Computed values

| crystal | symmetry | system | method | remark | result |
|---|---|---|---|---|---|
| zirconium niobium nitride (ZrNbN) | P4/nmm, #129 | - | optB86b-vdW | - | density of states within about 0.2 eV of the Fermi energy 0.482 states/eV per atom |
| Hg2Zn4STe5 | Cm | neutral Hg-on-Zn antisite (site 4 of 4), 36-atom cell, from the pure elements | r2SCAN+D3(BJ) | doubtful: it includes the strain energy of another functional's geometry | E$_{form}$ 0.8 eV |
| intermetallic PdCuAl$_{2}$ | Fm$\bar{3}$m, #225 | Co substitutional on Pd, 1 in 8 | r2SCAN+rVV10 | - | density of states within about 0.4 eV of the Fermi energy 0.229 states/eV per atom |
| Nb2WCo9 | P4/mmm | neutral W vacancy, 48-atom cell, from the pure elements | rVV10 | doubtful: it includes the strain energy of another functional's geometry | E$_{form}$ 2.6 eV |